First-principles data

Compound & Symmetry & Case & Theory & Remark & Result \\
\hline
BeZnTe$_2$ & P3m1, No. 156 & - & PET-OMAD-S+D3(BJ) (machine-learned potential) & - & lowest ω$_{opt}$(Γ) (< 0 if imaginary) 51.97 cm⁻¹ \\
HfCuNi$_3$Zn & R3m, No. 160 & - & GGA-PBEsol & - & lowest ω$_{opt}$(Γ) (< 0 if imaginary) 70.25 cm⁻¹ \\
Co$_2$FeGa & P4/mmm, No. 123 & - & r²SCAN & - & lowest ω$_{opt}$(Γ) (< 0 if imaginary) 146.0 cm⁻¹ \\
NaPN$_2$ & I$\bar{4}$2d, No. 122 & at the lattice parameters of CuPN$_2$ & GAM & - & lowest ω$_{opt}$(Γ) (< 0 if imaginary) 205.8 cm⁻¹; average high-frequency dielectric constant 3.835; long-wavelength index of refraction (isotropic average) 1.958; signed birefringence (n$_ε$ − n$_ω$) 0.085 \\
MoPd2 & Immm & - & GGA-PBEsol & - & lowest ω$_{opt}$(Γ) (< 0 if imaginary) 142.1 cm⁻¹ \\
HfSn2O6 & P-31m & +2.4% uniaxial strain along [0001], other dimensions held & HSE & - & lowest ω$_{opt}$(Γ) (< 0 if imaginary) 111.0 cm⁻¹ \\
Ba$_3$CdN$_2$O & P4/mmm, No. 123 & at the lattice parameters of Ba$_3$CoN$_2$O & GGA-PBEsol & - & lowest ω$_{opt}$(Γ) (< 0 if imaginary) 48.92 cm⁻¹ \\
Mn3Si & P63/mmc & - & r²SCAN & not the ground state; doubtful & lowest ω$_{opt}$(Γ) (< 0 if imaginary) 120.8 cm⁻¹ \\